Calculations on the recoil ejection of GeH from the surface of Ge(100)-(2×1), with one H on each dimer atom (kick 25° from the outward normal at a random open azimuth to the group GeH as a whole, which has 3 Ge-Ge bonds to the surface and whose Ge lies 1.45 Å below the highest atom, 1.28 nm² cell at 0 K) with r2SCAN molecular dynamics (remark: not checked against measurements) yield an outward kinetic energy left to the GeH once it has escaped (estimated after a recoil of 7.703 eV) of 0.44 eV and an outward kinetic energy left to the GeH once it has escaped (estimated after a recoil of 9.358 eV) of 1.95 eV.